Computed values

Formula	Symmetry	Functional	Frequency of the lowest Γ-point optical mode (negative values denote imaginary frequencies) [cm⁻¹]	Mean electronic dielectric constant ε∞	Long-wavelength index of refraction (isotropic average)	Birefringence (ne − no)
rhombohedral ordered Rb0.5K0.5Br	R-3m, No. 166	r2SCAN meta-GGA	69.66	2.428	1.558	0.002